Calculated properties

crystal  symmetry  system  method  WF [eV]  lab value
N6Nb2Pm3  I4/mmm, tetragonal  (100) facet  r2SCAN  2.54  -
H6Nb2Zr  Immm, orthorhombic  (013) facet  r2SCAN+rVV10  4.20  -
InSn3Te4  P4/mmm, tetragonal  (111) facet  r2SCAN+rVV10  4.32  -
Ni3Si  Pm-3n, cubic  (111) facet, spin-unpolarized  r2SCAN  4.84  -
Sc5Se6  C2/m, monoclinic  (131) facet  r2SCAN+rVV10  3.35  -
rock-salt HfN  -  (100) facet  r2SCAN  2.11  HfN (Fm-3m): work function 3.7 eV
Sn2Te3  P4/nmm, tetragonal  (110) facet  r2SCAN+rVV10  4.57  -
Dy3Sc2S7  C2/m  (31-1) surface  r2SCAN  3.15  -
AlZn  R-3m, rhombohedral  (10-14) facet  r2SCAN+D4  4.09  -
BiSc2  P4/nmm, tetragonal  (001) facet  r2SCAN+rVV10  3.03  -
BiSmSn  Cmcm, orthorhombic  (131) facet  r2SCAN+rVV10  4.02  -
Ga6Y  P4/nbm, tetragonal  (100) facet  r2SCAN  4.08  -
Ba8La  I4/mmm, tetragonal  (301) facet  r2SCAN  2.52  -
Al3RhZr2  R-3m, rhombohedral  (12-32) facet  r2SCAN  3.94  -
CuGe4Ti2  Cmcm, orthorhombic  (131) facet  r2SCAN  4.48  -
Pt4Ta3  I4/mmm, tetragonal  (114) facet  r2SCAN  4.38  -